Simulation summary

- MgZn3O4 (Cm), +2.4% biaxial strain in the (100) plane: rigid-ion Morse (force field) lowest zone-centre optic mode frequency (negative when imaginary) 109.0 cm⁻¹